Simulation summary

Compound & Space group & Functional & Remark & Result \\
\hline
Zr$_3$Co$_2$Ga$_4$ & C2/m & r²SCAN & - & magnetic moment 0.00 μB per atom \\
CaAg$_3$O$_4$ & Pm$\bar{3}$n & r²SCAN & - & elastic constant (C11) 200 GPa; elastic constant (C12) 104 GPa; elastic constant (C44) 17.2 GPa \\
PdAuAl & Cmcm & r²SCAN & - & permittivity at 633 nm (ε1) -13; permittivity at 633 nm (ε2) 6.6 \\
Cs₂Hg₂UBr₆ & C2/m, monoclinic & r2SCAN+rVV10 & - & mean Bader charge (Cs) 0.85 e; mean Bader charge (Hg) -0.02 e; mean Bader charge (U) 2.22 e; mean Bader charge (Br) -0.65 e \\
Sc$_4$Ru$_2$RhGa & R$\bar{3}$m & r²SCAN & - & resistivity times mean free path along worst axis 13.2 ×10⁻¹⁶ Ω m² \\
YbBr2 & Pnnm & r2SCAN+rVV10 & - & nearest neighbours (Yb–Br) 2.87 Å \\
Sr2NiIn2Sn4 & I4/mmm & r²SCAN & - & interband ε2 (3 eV) 11; interband ε2 (5 eV) 5.0 \\
KSbO3-type potassium bismuthate & - & r²SCAN & - & gap slope with pressure 63.4 meV/GPa; calculated gap slope with log volume -4.10 eV; calculated least direct gap slope with log volume -4.10 eV; hydrostatic bulk modulus 64.7 GPa \\
SrCaFeO$_4$ & I4mm & r2SCAN+U & - & shear modulus 73.5 GPa; Young's modulus 186 GPa; Poisson ratio 0.27; density 4.68 g/cm³; hydrostatic bulk modulus 134 GPa; universal anisotropy index 0.03 \\
Ca$_3$Cu$_3$(AsO$_4$)$_4$ & P2$_1$/c & r²SCAN & - & nearest neighbours (As–O) 1.66 Å; nearest neighbours (Cu–O) 1.90 Å; nearest neighbours (Ca–O) 2.28 Å \\
TiVF$_6$ & Fm$\bar{3}$m & r2SCAN+U & - & site moments (Ti) 0.21 μB; site moments (V) 2.09 μB \\
YBi3Mo2O12 & C2/c & r²SCAN & - & electron effective mass 3.10 electron masses \\
C$_{30}$H$_{22}$Cl$_4$CuN$_8$O$_4$ & P$\bar{1}$ & r2SCAN+rVV10 & - & electrons per atom (filled shells, N 2p) 3.2; band centre from the valence band top (filled shells, N 2p) -4.92 eV; electrons per atom (filled shells, H 1s) 0.7; band centre from the valence band top (filled shells, H 1s) -5.68 eV; electrons per atom (filled shells, Cl 3p) 5.0; band centre from the valence band top (filled shells, Cl 3p) -3.63 eV \\
Cs2Rb3AtO6 & C2/m & r²SCAN & - & mean Bader charge (Cs) 0.83 e; mean Bader charge (Rb) 0.84 e; mean Bader charge (At) 3.21 e; mean Bader charge (O) -1.23 e \\
Hf$_2$GeAs & R$\bar{3}$m & r²SCAN & - & mean Bader charge (Hf) 1.70 e; mean Bader charge (Ge) -1.74 e; mean Bader charge (As) -1.65 e \\
LaRhSi2 & Pnma & r²SCAN & - & absorption of a small sphere in water (400 to 700 nm) 16 μm²/μm³; absorption of a small sphere in water (700 to 1350 nm) 5.3 μm²/μm³ \\
Sr$_6$La$_2$Al$_5$Ta$_3$O$_{24}$ & R$\bar{3}$m & r²SCAN & - & calculated band gap 4.04 eV \\
Co$_2$NiGa$_3$ & P$\bar{3}$m1 & r²SCAN & - & field gradient Vzz (Ni) -1.11 ×10²¹ V/m²; field gradient's asymmetry (Ni) 0.09; quadrupole coupling size (Ni) 4.34 MHz; highest NQR line (Ni) 2.17 MHz \\
CaZrRh4 & F-43m & r²SCAN & metallic, and in good metals electrons carry most of the heat & bulk over shear modulus 2.37; longitudinal sound speed 5.57 km/s; transverse sound speed 2.90 km/s; mean sound speed 3.24 km/s; Debye temperature 377 K; minimum lattice thermal conductivity 0.96 W/(m K) \\
Sr$_2$BiScO$_6$ & R$\bar{3}$ & r²SCAN & - & field gradient Vzz (Sr) 5.28 ×10²¹ V/m²; field gradient's asymmetry (Sr) 0.00; quadrupole coupling size (Sr) 38.9 MHz; highest NQR line (Sr) 6.48 MHz; field gradient Vzz (Bi) 2.39 ×10²¹ V/m²; field gradient's asymmetry (Bi) 0.00 \\
La5Y11O24 & P1 & r²SCAN & - & formation energy -3.79 eV per atom \\
BaIn$_3$Bi & I4mm & r2SCAN+rVV10 & - & interband ε2 (3 eV) 16; interband ε2 (5 eV) 3.8 \\
AuGe5Se4 & I4/mmm & r²SCAN & - & permittivity at 633 nm (ε1) -4.8; permittivity at 633 nm (ε2) 48 \\
AuIn$_2$Te & Pmn2$_1$ & r2SCAN+rVV10 & - & mean Bader basin volume (Au) 26.5 Å³; mean Bader basin volume (In) 22.9 Å³; mean Bader basin volume (Te) 36.4 Å³ \\